First-principles data

Calculations on Cu1 Pd1 Se2 [Pmna, #53] with r2SCAN meta-GGA yield a field gradient Vzz (Cu) of 2.09 ×10²¹ V/m², a field gradient's asymmetry (Cu) of 0.29, a quadrupole coupling size (Cu) of 11.1 MHz, a highest NQR line (Cu) of 5.64 MHz, a field gradient Vzz (Se) of 11.5 ×10²¹ V/m² and a field gradient's asymmetry (Se) of 0.19. Calculations on SrGa2O4 [I-42d] with r2SCAN meta-GGA yield a field gradient Vzz (Sr) of 11.1 ×10²¹ V/m², a field gradient's asymmetry (Sr) of 0.00, a quadrupole coupling size (Sr) of 82.2 MHz, a highest NQR line (Sr) of 13.7 MHz, a field gradient Vzz (Ga) of -5.54 ×10²¹ V/m² and a field gradient's asymmetry (Ga) of 0.69. Calculations on HgSb2I6 [P-31m] with r2SCAN+rVV10 yield a field gradient Vzz (Sb) of 0.66 ×10²¹ V/m², a field gradient's asymmetry (Sb) of 0.04, a quadrupole coupling size (Sb) of 8.64 MHz, a highest NQR line (Sb) of 2.59 MHz, a field gradient Vzz (I) of -45.0 ×10²¹ V/m² and a field gradient's asymmetry (I) of 0.14. With r2SCAN meta-GGA, we obtain for Li1 Np1 Rh2 [P4/mmm, #123] a field gradient Vzz (Li) of -0.22 ×10²¹ V/m², a field gradient's asymmetry (Li) of 0.01, a quadrupole coupling size (Li) of 0.210 MHz, a highest NQR line (Li) of 0.105 MHz, a field gradient Vzz (Rh) of -12.5 ×10²¹ V/m² and a field gradient's asymmetry (Rh) of 0.04.